Calculated properties

r²SCAN+rVV10 gives C6H6OS4 [No. 9] an average partial charge on carbon by Bader partitioning of 0.02 e, an average partial charge on hydrogen by Bader partitioning of 0.06 e, an average partial charge on oxygen by Bader partitioning of -1.19 e and an average partial charge on sulfur by Bader partitioning of 0.19 e. r²SCAN+rVV10 predicts that C12H11ClO [Cc] has an average partial charge on carbon by Bader partitioning of 0.07 e, an average partial charge on hydrogen by Bader partitioning of 0.05 e, an average partial charge on oxygen by Bader partitioning of -1.20 e and an average partial charge on chlorine by Bader partitioning of -0.26 e. DFT-r2SCAN predicts that Y2MgCo2 [No. 65] has an average partial charge on yttrium by Bader partitioning of 1.46 e, an average partial charge on magnesium by Bader partitioning of 0.15 e and an average partial charge on cobalt by Bader partitioning of -1.53 e. DFT-r2SCAN gives Nb4Rh5Ir [P-1] an average partial charge on niobium by Bader partitioning of 1.23 e, an average partial charge on rhodium by Bader partitioning of -0.76 e and an average partial charge on iridium by Bader partitioning of -1.13 e. DFT-r2SCAN predicts that La2AlSn2 [C2/m] has an average partial charge on lanthanum by Bader partitioning of 1.35 e, an average partial charge on aluminum by Bader partitioning of 0.44 e and an average partial charge on tin by Bader partitioning of -1.57 e. DFT-r2SCAN gives BaCoAm2S5 [No. 140] an average partial charge on barium by Bader partitioning of 1.52 e, an average partial charge on cobalt by Bader partitioning of 0.87 e, an average partial charge on americium by Bader partitioning of 1.71 e and an average partial charge on sulfur by Bader partitioning of -1.16 e. DFT-r2SCAN gives silver hexafluorogermanate (Ag2GeF6) [No. 14] an average partial charge on silver by Bader partitioning of 0.83 e, an average partial charge on germanium by Bader partitioning of 2.78 e and an average partial charge on fluorine by Bader partitioning of -0.74 e. r²SCAN+U+rVV10 gives K3NaMn2Cl9 [No. 164] an average partial charge on potassium by Bader partitioning of 0.90 e, an average partial charge on sodium by Bader partitioning of 0.87 e, an average partial charge on manganese by Bader partitioning of 1.54 e and an average partial charge on chlorine by Bader partitioning of -0.74 e. DFT-r2SCAN gives BaCu3In2 [No. 63] an average partial charge on barium by Bader partitioning of 1.25 e, an average partial charge on copper by Bader partitioning of -0.43 e and an average partial charge on indium by Bader partitioning of 0.02 e. DFT-r2SCAN predicts that Zr2CuIn3 [Cm] has an average partial charge on zirconium by Bader partitioning of 1.16 e, an average partial charge on copper by Bader partitioning of -0.60 e and an average partial charge on indium by Bader partitioning of -0.58 e. DFT-r2SCAN gives NaCaVO4 [No. 63] an average partial charge on sodium by Bader partitioning of 0.89 e, an average partial charge on calcium by Bader partitioning of 1.63 e, an average partial charge on vanadium by Bader partitioning of 2.24 e and an average partial charge on oxygen by Bader partitioning of -1.19 e. DFT-r2SCAN gives bixbyite-type thulium(III) sulfide an average partial charge on thulium by Bader partitioning of 2.00 e and an average partial charge on sulfur by Bader partitioning of -1.34 e. DFT-r2SCAN predicts that PdAu5Ga4 [No. 12] has an average partial charge on palladium by Bader partitioning of -0.60 e, an average partial charge on gold by Bader partitioning of -0.44 e and an average partial charge on gallium by Bader partitioning of 0.70 e. DFT-r2SCAN gives CuAgGa2 [R3m] an average partial charge on copper by Bader partitioning of -0.10 e, an average partial charge on silver by Bader partitioning of -0.14 e and an average partial charge on gallium by Bader partitioning of 0.12 e. DFT-r2SCAN gives ZrPt9Sn2 [No. 123] an average partial charge on zirconium by Bader partitioning of 1.97 e, an average partial charge on platinum by Bader partitioning of -0.49 e and an average partial charge on tin by Bader partitioning of 1.22 e. r²SCAN+rVV10 gives TlBaBr3 [Cmcm] an average partial charge on thallium by Bader partitioning of 0.71 e, an average partial charge on barium by Bader partitioning of 1.55 e and an average partial charge on bromine by Bader partitioning of -0.75 e. DFT-r2SCAN gives AgP2HS6 [No. 15] an average partial charge on silver by Bader partitioning of 0.49 e, an average partial charge on phosphorus by Bader partitioning of 1.60 e, an average partial charge on hydrogen by Bader partitioning of 0.25 e and an average partial charge on sulfur by Bader partitioning of -0.66 e. r²SCAN+rVV10 gives CsRbHgBr4 [P21/m] an average partial charge on cesium by Bader partitioning of 0.86 e, an average partial charge on rubidium by Bader partitioning of 0.86 e, an average partial charge on mercury by Bader partitioning of 0.63 e and an average partial charge on bromine by Bader partitioning of -0.59 e. r²SCAN+rVV10 gives TlAgB2Cl8 [No. 148] an average partial charge on thallium by Bader partitioning of 0.80 e, an average partial charge on silver by Bader partitioning of 0.66 e, an average partial charge on boron by Bader partitioning of 2.04 e and an average partial charge on chlorine by Bader partitioning of -0.69 e. r²SCAN+rVV10 gives rock-salt HgTe [Fm-3m] an average partial charge on mercury by Bader partitioning of 0.15 e and an average partial charge on tellurium by Bader partitioning of -0.15 e. r²SCAN+rVV10 gives ZnAlSn2As4 [No. 121] an average partial charge on zinc by Bader partitioning of 0.59 e, an average partial charge on aluminum by Bader partitioning of 2.04 e, an average partial charge on tin by Bader partitioning of 0.75 e and an average partial charge on arsenic by Bader partitioning of -1.03 e. DFT-r2SCAN predicts that RhCuAuZn [No. 47] has an average partial charge on rhodium by Bader partitioning of -0.30 e, an average partial charge on copper by Bader partitioning of 0.26 e, an average partial charge on gold by Bader partitioning of -0.51 e and an average partial charge on zinc by Bader partitioning of 0.55 e. r²SCAN+rVV10 predicts that C4H9NO [P21/c] has an average partial charge on carbon by Bader partitioning of 0.39 e, an average partial charge on hydrogen by Bader partitioning of 0.12 e, an average partial charge on oxygen by Bader partitioning of -1.28 e and an average partial charge on nitrogen by Bader partitioning of -1.36 e. DFT-r2SCAN gives IrAl2 [No. 63] an average partial charge on iridium by Bader partitioning of -4.01 e and an average partial charge on aluminum by Bader partitioning of 2.00 e.